elemental silicon, substitutional Zn complexed with substitutional Zn (Zn(Si)–Zn(Si)), charge 0, spin 1, about D3d symmetry, nucleus: Si with 4 Si at 2.34 to 2.36 Å, 2.34 Å from the atom with the most spin, mean of 12 alike
functional: DD-PBE0 on HSE06 geometries
remark: the ground state is unsure; probably depends on the cell's size; the isotropic part lacks core polarization
Si-29 contact hyperfine constant: 1.32 MHz
axial spin-dipolar term b of the ²⁹Si A-tensor (A∥ = a_iso + 2b): -1.01 MHz